First-principles data

Y4Fe3B6 in No. 12, neutral missing Fe atom, 2a site (0, 0, 0), Fe-rich conditions by r2SCAN => formation energy of the unrelaxed defect 1.51 eV, ΔM_tot 2.1 μB
Fe7Co in No. 71, neutral missing Fe atom, Wyckoff position 4j (0.5, 0, 0.13), Fe-rich limit by r2SCAN => formation energy of the unrelaxed defect 2.49 eV, ΔM_tot -1.6 μB
BaMg2Ge2 in No. 139, neutral missing Mg atom, Mg-rich chemical potentials by r2SCAN => formation energy of the unrelaxed defect 1.54 eV
FeAl3Si2 in No. 60, neutral missing Fe atom, Fe-rich chemical potentials by r2SCAN => formation energy of the unrelaxed defect 3.03 eV, ΔM_tot 0.0 μB